PBE0-D3(BJ)//ωB97X-D3(BJ) predicts that the reactant complex of the gas-phase protolysis Al(N(CH3)2)3 + CH3OH → Al(N(CH3)2)2(CH3O) + HN(CH3)2 (singlet) (remark: not checked against measurements) has an enthalpy minus the summed enthalpies of the isolated reactants, all at 298 K of -66.3 kJ/mol.
HSE06 at r2SCAN's lattice predicts that the v_Al–H_i center in wurtzite AlN (charge -2, Cs symmetry, local vibrational mode: the highest of 3, mainly a stretch of N-H) has a vibrational frequency in the harmonic approximation of 3273 1/cm.
scalar-relativistic r2SCAN gives an isolated pair of neutral Rb and In atoms (lowest electronic state found) an energy of the HOMO with the atoms 1.3 Å apart of -3.39 eV, an energy of the HOMO with the atoms 1.4 Å apart of -3.31 eV, an energy of the HOMO with the atoms 1.5 Å apart of -3.23 eV, an energy of the HOMO with the atoms 1.6 Å apart of -3.15 eV, an energy of the HOMO with the atoms 1.8 Å apart of -3.00 eV and an energy of the HOMO with the atoms 2 Å apart of -2.87 eV.
r²SCAN predicts that the As_Si–v_Si center in diamond cubic Si (in the lowest form on its migration path) (remark: this method missed its lab check) has a relaxation volume of the defect with charge -1, electron chemical potential at the VBM of -12.6 Å^3 and a defect relaxation volume in charge state -1 at EF = E_CBM of -9.7 Å^3.
r²SCAN predicts that the Co_Si defect in CoSi in P213 has a defect relaxation volume (216-site supercell) of 2.5 Å^3, a shortest defect–Co distance of 2.35 angstrom, an off-center displacement of the Co defect atom of 0.06 angstrom, a Bader charge on the Co point-defect atom of 0.23 e and a Co defect site moment along the supercell's total magnetic moment of 1.91 μ_B.
ωB97M(2)//PBE0-D3(BJ) gives the gas-phase reaction [Ga(NMe2)3]2 → 2 Ga(NMe2)3 (remark: not checked against measurements) a Δ_dissH(298 K) of 164.5 kJ/mol.
PBEsol + defect scattering theory predicts that the Co_Si defect in Si2Zr in Cmcm (the 4c Si site whose nearest neighbor is Si at 2.39 Å) (remark: not checked against measurements; it's magnetic in only some functionals) has an isotropic average of the dilute-limit defect resistivity per at.% of 52.5 μΩ cm per at.%.
r2SCAN+rVV10 predicts that a ferroelectric Pca2_1 Hf0.5Zr0.5O2(001) film sandwiched between Ti-terminated TiN(111) electrodes under short-circuit conditions (8 cation planes thick, ordered alloy, rock-salt TiN strained to fit the film, abrupt single-domain model, polarization counted from cubic fluorite, with 1/2 O removed for each outermost cation at its top interface, polarized toward the top interface, at the interface that the polarization points toward) (remark: not checked against measurements; the film became distorted at an interface; the film reconstructed here) has an O(film)–Ti(electrode) contacts per unit interface area of 11.4 per nm², a shortest distance from a film oxygen atom to an electrode titanium atom of 2.08 angstrom, an average O(film)–Ti(electrode) contact distance of 2.19 angstrom, a Zr(film)–Ti(electrode) contacts per unit interface area of 13.9 per nm², a shortest distance from a film zirconium atom to an electrode titanium atom of 2.88 angstrom and an average Zr(film)–Ti(electrode) contact distance of 3.30 angstrom.
r²SCAN gives polar o-ZrO2 with 6.25% of the cations replaced by Co and 3.12% of the O sites left vacant as compensation (stress-free, one quasi-random Zr30Co2O62 cell) (remark: not checked against measurements) a cell length a of 5.269 angstrom, a cell parameter b of 5.067 angstrom and a cell parameter c of 5.117 angstrom.
r²SCAN predicts that an additional aluminum atom in an amorphous Si-rich SiN:H matrix with 13 atomic percent hydrogen (charge +1, mean over cells' lowest sites) (remark: the glass is a bond-switching model) has a total spin magnetic moment of 0 μ_B.
RPBE-D3//r2SCAN+rVV10 gives BuSH adsorbed on bare Ge(100), with buckled dimers (p(2×2)) (coverage 0.78 per nm², intact) (remark: the same calculation in r2SCAN+rVV10 missed its lab check) a ΔE_ads (negative means binding) of -0.99 eV.
rev-vdW-DF2//r2SCAN+rVV10 gives the reaction [C4H10O3P]* + Ru(tmm)(CO)3 → [C4H10O3P]Ru(tmm)(CO)2* + CO (Ru(tmm)(CO)3 = tricarbonyl(trimethylenemethane)ruthenium) at a full inhibitor layer of butylphosphonic acid (bound by BuPO3H2 → PC4H10O3* + ½ H2; 5.9 per nm²), less one molecule per cell, on Mo (110), bare (1.54 nm² cell) (remark: not checked against measurements; from a constrained structure, not a true saddle; the reference layer relaxed to a lower form) an ETS relative to the separated reactants of 5.10 eV and an activation barrier relative to the adsorbed state of 5.44 eV.
CCSD(T)//ωB97X-D3(BJ) predicts that dissociative electron attachment to gas-phase OCH3 yielding CH3⁻ + O (parent molecule: methoxy radical) (remark: not checked against measurements) has a thermodynamic threshold energy at 0 K of 3.71 eV.
harmonic transition-state theory on r2SCAN+rVV10//rev-vdW-DF2 predicts that the reaction Ru(PhEt)(chd)* → Ru(cyclo[C(CHCH3)CHCHCHCHCH])(chd)* + H* on Ru(0001) precovered with 1.3 PhEt per nm² (1.59 nm² cell, PhEt: ethylbenzene, chd: 1,3-cyclohexadiene) (remark: the same calculation in rev-vdW-DF2 missed its lab check on clean surfaces' barriers; may be too fast, as any rise to the separated fragments isn't counted) has a log10(k1/s⁻¹), forward step, T = 200 °C of 10.7, a log10(k1/s⁻¹), forward step, T = 300 °C of 11.2 and a log10(k1/s⁻¹), forward step, T = 400 °C of 11.5.
PBEsol predicts that Sn-for-Si substitution at the (112)[1-10] symmetric tilt grain boundary in MoSi2 with the C11b structure (one solute atom per 0.82 nm²) (remark: not checked against measurements; the solute relaxes over 1 Å off that site) has an E_seg at the most stable segregation site, relative to a substitutional site in bulk MoSi2 (negative if bound) of -0.92 eV.
ωB97M-V//ωB97X-D3(BJ) gives gaseous CoCl2(NMe3) (name: dichloro(trimethylamine)cobalt) a contribution of cobalt 3d atomic orbitals to the molecular orbital that loses an electron on vertical ionization of 80 %, a contribution of chlorine 3p atomic orbitals to the molecular orbital that loses an electron on vertical ionization of 13 %, a contribution of cobalt 4s atomic orbitals to the molecular orbital that loses an electron on vertical ionization of 5 % and an RMS radius of the vertically ionized orbital of 1.2 angstrom.